Computed values

* InGaZnO₄ (indium gallium zinc oxide) [R3m], Ca at the In position, 1 out of 4: BEEF-vdW total spin moment per cell 0.999 μB, highest spin moment of any atom 0.072 μB
* La₃Pd intermetallic, slab cut parallel to the (100) plane, thickness ~7 Å, Y replacing the outermost La atoms: HSE work function Φ 3.0 eV
* Ca₂CuNiSi₄ (calcium copper nickel silicide) [Imm2]: DFT-LDA DOS near EF (about ±0.4 eV) 0.286 states/eV per atom
* NiAuSnBi intermetallic [P3m1], (112̄0) slab, 8.4-Å-thick slab: HSE work function Φ 4.5 eV
* ZrPtPd₂ intermetallic [P4/mmm], neutral missing Pt atom, 32-atom cell, chemical potentials of the pure elements: r²SCAN+SOC formation energy 2.7 eV
* V₂Pt₃ intermetallic [I4/mmm], Ni at the Pt position (next to 8 Pt and 4 V), 1 out of 15: r²SCAN length of lattice vector a 2.696 angstrom, cell parameter along the c axis 19.38 angstrom, mean distance between the dopant and its 12 nearest neighbours 2.710 angstrom, relative variation of the volume per atom -1.218 %
* NiN2S2 [C2/m], neutral N vacancy, 35-atom cell: HSE calculated E_gap (HOMO-LUMO) 0.000 eV
* Bi3TaO7 [C2221], neutral O interstitial, 44-atom cell, from the pure elements: HSE (remark: doubtful: it includes the strain energy of another functional's geometry) formation energy 0.5 eV